Formula	Space group	System	Functional	Remark	Formation energy per atom [eV per atom]	measured
GaAl$_{3}$P$_{2}$N$_{2}$	Cmc2$_{1}$	-	PET-MAD-S 1.6+D3(BJ) (machine-learned potential)	-	-0.85	-
RhPbBi intermetallic	Ima2	-	revPBE	doubtful: it includes the strain energy of another functional's geometry	-0.01	-
HfCl4	P2/c	-	LDA	-	-2.18	formation enthalpy = -237 kcal/mol (298 K)
Al$_{6}$As$_{5}$P	P31m	-	PBE	-	-0.51	-
Sn$_{2}$Ge$_{3}$Se$_{2}$Te$_{2}$S	Cm	-	PBE	doubtful: it includes the strain energy of another functional's geometry	-0.21	-
CuAu-type BiNa	-	-	PBEsol	doubtful: it includes the strain energy of another functional's geometry	-0.31	formation enthalpy = -15.6 kcal/mol, or -0.338 eV/atom (298 K)
palladium platinum aluminum germanide (Pd$_{2}$Pt$_{2}$Al$_{3}$Ge)	P1	-	PBEsol	-	-0.85	-
Na2H6SeSO10	P1, No. 1	-	r²SCAN	-	-1.28	-
ordered Ge$_{1.5}$Sn$_{1.5}$N$_{4}$	P$\bar{6}$	-	PET-MAD-S 1.6 (machine-learned potential)	-	0.05	-
strontium chromium nitride (Sr$_{3}$CrN$_{3}$)	P6$_{3}$/m	-	PET-OMat-S (machine-learned potential)	-	-0.87	-
In$_{6}$Te$_{3}$Se$_{2}$S	-	2D sheet	MACE-MPA-0+D3(BJ) (machine-learned potential)	-	-0.32	-
beta-TaNO	P2$_{1}$/c	-	r²SCAN	doubtful: it includes the strain energy of another functional's geometry	-2.20	-
RbAg2I3	Cmcm	-	PBEsol	-	-0.79	-
SnHf$_{2}$SiO$_{8}$	I$\bar{4}$m2	-	MACE-MPA-0+D3(BJ) (machine-learned potential)	-	-2.98	-
cadmium zinc mercury selenide (Cd$_{4}$ZnHg$_{3}$Se$_{8}$)	Cm	-	PET-MAD-S 1.6 (machine-learned potential)	-	-0.58	-
BiSc$_{2}$O$_{4}$Cl	P4/mmm	-	MACE-MPA-0 (machine-learned potential)	-	-2.63	-